Calculated properties

1. isolated system of one neutral neon atom and one neutral copper atom, lowest-lying electronic state obtained: scalar-relativistic r2SCAN HOMO level at 1.6 Å separation -4.23 eV, HOMO level at 1.8 Å separation -4.48 eV, HOMO level at 2 Å separation -4.67 eV, HOMO level at 2.2 Å separation -4.81 eV, HOMO level at 2.4 Å separation -4.80 eV, HOMO level at 2.6 Å separation -4.83 eV
2. isolated system of one neutral copper atom and one neutral strontium atom, lowest-lying electronic state obtained: scalar-relativistic r2SCAN HOMO level at 0.25 Å separation -4.02 eV, HOMO level at 0.3 Å separation -3.29 eV, HOMO level at 0.35 Å separation -4.02 eV, HOMO level at 0.4 Å separation -5.94 eV, HOMO level at 0.45 Å separation -4.66 eV, HOMO level at 0.5 Å separation -3.14 eV
3. isolated system of one neutral tellurium atom and one neutral cesium atom, lowest-lying electronic state obtained: scalar-relativistic r2SCAN HOMO level at 0.35 Å separation -2.65 eV, HOMO level at 0.4 Å separation -3.64 eV, HOMO level at 0.45 Å separation -3.47 eV, HOMO level at 0.5 Å separation -6.13 eV, HOMO level at 0.6 Å separation -4.99 eV, HOMO level at 0.7 Å separation -4.38 eV
4. an isolated pair of neutral Si and Co atoms, lowest electronic state found: scalar-relativistic r2SCAN HOMO level at 1.8 Å separation -4.72 eV, HOMO level at 2 Å separation -4.86 eV
5. isolated system of one neutral cadmium atom and one neutral osmium atom, lowest-lying electronic state obtained: scalar-relativistic r2SCAN HOMO level at 2.6 Å separation -4.35 eV
6. an isolated pair of neutral Mg and La atoms, lowest electronic state found: scalar-relativistic r2SCAN HOMO level at 1.2 Å separation -3.16 eV, HOMO level at 1.3 Å separation -3.71 eV, HOMO level at 1.4 Å separation -3.34 eV, HOMO level at 1.5 Å separation -3.15 eV, HOMO level at 1.6 Å separation -3.07 eV, HOMO level at 1.8 Å separation -3.06 eV
7. isolated system of one neutral beryllium atom and one neutral titanium atom, lowest-lying electronic state obtained: scalar-relativistic r2SCAN HOMO level at 1.3 Å separation -4.81 eV, HOMO level at 1.4 Å separation -4.76 eV, HOMO level at 1.5 Å separation -3.54 eV, HOMO level at 1.6 Å separation -3.46 eV, HOMO level at 1.8 Å separation -3.45 eV, HOMO level at 2 Å separation -3.61 eV
8. isolated system of one neutral boron atom and one neutral magnesium atom, lowest-lying electronic state obtained: scalar-relativistic r2SCAN HOMO level at 0.7 Å separation -4.88 eV, HOMO level at 0.8 Å separation -4.79 eV, HOMO level at 0.9 Å separation -4.77 eV, HOMO level at 1 Å separation -4.77 eV, HOMO level at 1.1 Å separation -4.78 eV, HOMO level at 1.2 Å separation -4.83 eV
9. isolated system of one neutral molybdenum atom and one neutral mercury atom, lowest-lying electronic state obtained: scalar-relativistic r2SCAN HOMO level at 2.6 Å separation -4.30 eV, HOMO level at 2.8 Å separation -4.42 eV
10. isolated system of one neutral sulfur atom and one neutral vanadium atom, lowest-lying electronic state obtained: scalar-relativistic r2SCAN HOMO level at 1.1 Å separation -3.98 eV, HOMO level at 1.2 Å separation -3.30 eV, HOMO level at 1.3 Å separation -3.37 eV, HOMO level at 1.4 Å separation -3.37 eV, HOMO level at 1.5 Å separation -3.50 eV, HOMO level at 1.6 Å separation -3.70 eV
11. an isolated pair of neutral Ge and Cs atoms, lowest electronic state found: scalar-relativistic r2SCAN HOMO level at 0.7 Å separation -3.62 eV, HOMO level at 0.8 Å separation -2.85 eV, HOMO level at 0.9 Å separation -2.93 eV, HOMO level at 1 Å separation -3.05 eV, HOMO level at 1.1 Å separation -3.14 eV, HOMO level at 1.2 Å separation -3.20 eV
12. an isolated pair of neutral Ca and Hg atoms, lowest electronic state found: scalar-relativistic r2SCAN HOMO level at 0.3 Å separation -5.03 eV, HOMO level at 0.35 Å separation -4.54 eV, HOMO level at 0.4 Å separation -4.48 eV, HOMO level at 0.45 Å separation -1.56 eV, HOMO level at 0.5 Å separation -3.02 eV, HOMO level at 0.6 Å separation -3.69 eV
13. isolated system of one neutral sodium atom and one neutral selenium atom, lowest-lying electronic state obtained: scalar-relativistic r2SCAN HOMO level at 0.5 Å separation -4.95 eV, HOMO level at 0.6 Å separation -5.35 eV, HOMO level at 0.7 Å separation -4.91 eV, HOMO level at 0.8 Å separation -4.81 eV, HOMO level at 0.9 Å separation -4.72 eV, HOMO level at 1 Å separation -4.61 eV
14. an isolated pair of neutral O and Ta atoms, lowest electronic state found: scalar-relativistic r2SCAN HOMO level at 0.2 Å separation -3.15 eV, HOMO level at 0.25 Å separation -3.11 eV, HOMO level at 0.3 Å separation -3.14 eV, HOMO level at 0.35 Å separation -3.52 eV, HOMO level at 0.4 Å separation -4.02 eV, HOMO level at 0.45 Å separation -4.26 eV
15. isolated system of one neutral niobium atom and one neutral mercury atom, lowest-lying electronic state obtained: scalar-relativistic r2SCAN HOMO level at 0.8 Å separation -3.72 eV, HOMO level at 0.9 Å separation -3.92 eV, HOMO level at 1 Å separation -3.99 eV, HOMO level at 1.1 Å separation -4.14 eV, HOMO level at 1.2 Å separation -4.30 eV, HOMO level at 1.3 Å separation -4.43 eV
16. isolated system of one neutral beryllium atom and one neutral lutetium atom, lowest-lying electronic state obtained: scalar-relativistic r2SCAN HOMO level at 1.6 Å separation -3.42 eV, HOMO level at 1.8 Å separation -3.80 eV, HOMO level at 2 Å separation -3.93 eV, HOMO level at 2.2 Å separation -3.78 eV, HOMO level at 2.4 Å separation -3.86 eV
17. isolated system of one neutral hydrogen atom and one neutral yttrium atom, lowest-lying electronic state obtained: scalar-relativistic r2SCAN HOMO level at 0.25 Å separation -3.14 eV, HOMO level at 0.3 Å separation -3.10 eV, HOMO level at 0.35 Å separation -3.76 eV, HOMO level at 0.4 Å separation -3.69 eV, HOMO level at 0.45 Å separation -3.51 eV, HOMO level at 0.5 Å separation -3.29 eV
18. an isolated pair of neutral O and Y atoms, lowest electronic state found: scalar-relativistic r2SCAN HOMO level at 1 Å separation -2.58 eV, HOMO level at 1.1 Å separation -2.71 eV, HOMO level at 1.2 Å separation -2.87 eV, HOMO level at 1.3 Å separation -3.06 eV, HOMO level at 1.4 Å separation -3.27 eV, HOMO level at 1.5 Å separation -3.48 eV
19. isolated system of one neutral strontium atom and one neutral iridium atom, lowest-lying electronic state obtained: scalar-relativistic r2SCAN HOMO level at 0.8 Å separation -2.37 eV, HOMO level at 0.9 Å separation -2.65 eV, HOMO level at 1 Å separation -2.81 eV, HOMO level at 1.1 Å separation -2.91 eV, HOMO level at 1.2 Å separation -2.97 eV, HOMO level at 1.3 Å separation -3.02 eV
20. an isolated pair of neutral Al and K atoms, lowest electronic state found: scalar-relativistic r2SCAN HOMO level at 2.6 Å separation -2.66 eV, HOMO level at 2.8 Å separation -2.84 eV
21. isolated system of one neutral carbon atom and one neutral potassium atom, lowest-lying electronic state obtained: scalar-relativistic r2SCAN HOMO level at 0.8 Å separation -3.79 eV, HOMO level at 0.9 Å separation -3.83 eV, HOMO level at 1 Å separation -3.88 eV, HOMO level at 1.1 Å separation -3.85 eV, HOMO level at 1.2 Å separation -3.71 eV, HOMO level at 1.3 Å separation -3.51 eV
22. isolated system of one neutral lutetium atom and one neutral osmium atom, lowest-lying electronic state obtained: scalar-relativistic r2SCAN HOMO level at 1.6 Å separation -3.89 eV, HOMO level at 1.8 Å separation -3.76 eV, HOMO level at 2 Å separation -3.99 eV
23. isolated system of one neutral boron atom and one neutral rubidium atom, lowest-lying electronic state obtained: scalar-relativistic r2SCAN HOMO level at 1.5 Å separation -3.96 eV, HOMO level at 1.6 Å separation -3.76 eV, HOMO level at 1.8 Å separation -3.37 eV, HOMO level at 2 Å separation -3.08 eV, HOMO level at 2.2 Å separation -2.86 eV, HOMO level at 2.4 Å separation -2.67 eV
24. isolated system of one neutral boron atom and one neutral lead atom, lowest-lying electronic state obtained: scalar-relativistic r2SCAN HOMO level at 1.8 Å separation -4.90 eV, HOMO level at 2 Å separation -5.12 eV
25. isolated system of one neutral tin atom and one neutral platinum atom, lowest-lying electronic state obtained: scalar-relativistic r2SCAN HOMO level at 0.4 Å separation -5.79 eV, HOMO level at 0.45 Å separation -5.91 eV, HOMO level at 0.5 Å separation -5.52 eV, HOMO level at 0.6 Å separation -2.12 eV, HOMO level at 0.7 Å separation -3.40 eV, HOMO level at 0.8 Å separation -4.37 eV
26. isolated system of one neutral tungsten atom and one neutral iridium atom, lowest-lying electronic state obtained: scalar-relativistic r2SCAN HOMO level at 1 Å separation -4.85 eV, HOMO level at 1.1 Å separation -4.18 eV, HOMO level at 1.2 Å separation -4.22 eV, HOMO level at 1.3 Å separation -3.28 eV, HOMO level at 1.4 Å separation -3.44 eV, HOMO level at 1.5 Å separation -3.59 eV
27. isolated system of one neutral arsenic atom and one neutral hafnium atom, lowest-lying electronic state obtained: scalar-relativistic r2SCAN HOMO level at 0.8 Å separation -3.87 eV, HOMO level at 0.9 Å separation -4.16 eV, HOMO level at 1 Å separation -4.32 eV, HOMO level at 1.1 Å separation -4.27 eV, HOMO level at 1.2 Å separation -3.70 eV, HOMO level at 1.3 Å separation -4.06 eV
28. isolated system of one neutral fluorine atom and one neutral cobalt atom, lowest-lying electronic state obtained: scalar-relativistic r2SCAN HOMO level at 1.5 Å separation -4.76 eV
29. isolated system of one neutral beryllium atom and one neutral copper atom, lowest-lying electronic state obtained: scalar-relativistic r2SCAN HOMO level at 1.4 Å separation -4.16 eV, HOMO level at 1.5 Å separation -4.22 eV, HOMO level at 1.6 Å separation -4.28 eV, HOMO level at 1.8 Å separation -4.40 eV
30. an isolated pair of neutral Si and Ca atoms, lowest electronic state found: scalar-relativistic r2SCAN HOMO level at 0.15 Å separation -3.92 eV, HOMO level at 0.2 Å separation -3.45 eV, HOMO level at 0.25 Å separation -3.43 eV, HOMO level at 0.3 Å separation -3.14 eV, HOMO level at 0.35 Å separation -4.48 eV, HOMO level at 0.4 Å separation -7.05 eV
31. an isolated pair of neutral Cr and Hf atoms, lowest electronic state found: scalar-relativistic r2SCAN HOMO level at 0.3 Å separation -4.52 eV, HOMO level at 0.35 Å separation -4.64 eV, HOMO level at 0.4 Å separation -5.72 eV, HOMO level at 0.45 Å separation -5.37 eV, HOMO level at 0.5 Å separation -4.83 eV, HOMO level at 0.6 Å separation -4.36 eV
32. isolated system of one neutral yttrium atom and one neutral zirconium atom, lowest-lying electronic state obtained: scalar-relativistic r2SCAN HOMO level at 0.7 Å separation -4.97 eV, HOMO level at 0.8 Å separation -4.88 eV, HOMO level at 0.9 Å separation -4.91 eV, HOMO level at 1 Å separation -4.91 eV, HOMO level at 1.1 Å separation -4.50 eV, HOMO level at 1.2 Å separation -4.17 eV